Mg₅Pd₂Cu (Pbam), Ca replacing Mg (13-fold site), 1 in 20 by HSE -> substitution energy 0.54 eV
A15 Mo₃Pt (Pm3̄n), Ni replacing Pt, 1 in 8 by vdW-DF-cx (remark: doubtful: it includes the strain energy of another functional's geometry) -> substitution energy 0.55 eV
Sr₂Ag₂SeTeF₂ (P4mm), K replacing Sr (site 1 of 2), 1 in 8 by GGA-PBEsol -> substitution energy 2.29 eV
SrCa₂Cu₂ (P4/mbm), Na replacing Sr, 1 in 6 by r²SCAN -> substitution energy 0.14 eV
Ti3Pd (Pm-3n), Cu substituting for Pd, 1 in 8 by r²SCAN -> substitution energy 1.17 eV
wurtzite-derived Mg₂PN₃, Co replacing P, 1 in 6 by HSE -> substitution energy 5.83 eV
TiPt₂S₅Se (P3m1), I replacing Se, 1 in 4 by mBEEF (remark: doubtful: it includes the strain energy of another functional's geometry) -> substitution energy 0.34 eV
Ta₄C₂SbAs (P6̄m2), Al replacing As, 1 in 4 by PET-OMAD-S (machine-learned potential) -> substitution energy 1.39 eV
güggenite (MgCu₂O₃), Al replacing Mg, 1 in 8 by PET-MAD-S 1.6 (machine-learned potential) -> substitution energy -0.94 eV
Sc₂Pt₂Ga (Immm), Ge replacing Ga, 1 in 6 by r2SCAN+D3(BJ)-ATM+SOC (remark: doubtful: it includes the strain energy of another functional's geometry) -> substitution energy 0.28 eV
chalcopyrite magnesium silicon arsenide, Cu replacing Mg, 1 in 16 by MACE-MPA-0+D3(BJ) (machine-learned potential) -> substitution energy 1.45 eV
3R-niobium diselenide, Bi replacing Se (site 1 of 2), 1 in 32 by r2SCAN+SOC (remark: doubtful: it includes the strain energy of another functional's geometry) -> substitution energy 1.65 eV
In₇PAsSb₅ (P1), Bi replacing Sb (site 4 of 5), 1 in 10 by SOGGA (remark: doubtful: it includes the strain energy of another functional's geometry) -> substitution energy 0.31 eV
epsilon-Fe₅Al₈, Bi replacing Fe (13-fold site), 1 in 10 by SCAN (remark: doubtful: it includes the strain energy of another functional's geometry) -> substitution energy 3.62 eV
HfRh₂Ga (I4/mmm), Pt replacing Rh, 1 in 16 by LDA (remark: doubtful: it includes the strain energy of another functional's geometry) -> substitution energy 0.00 eV
ordered YP₀.₈Sb₀.₂ (R3̄m), C replacing P (site 1 of 2), 1 in 12 by GGA-PBEsol -> substitution energy 3.42 eV